HfO₂:Ce (Pca2₁, Ce on 6.25% of cation sites), (111) growth plane, +3% biaxial strain, disorder represented by a single quasi-random Hf₃₀Ce₂O₆₄ supercell by r2SCAN+rVV10 => Q_Bader(Ce), mean 2.42 e, Q_Bader(Hf), mean 2.74 e, Q_Bader(O), mean -1.36 e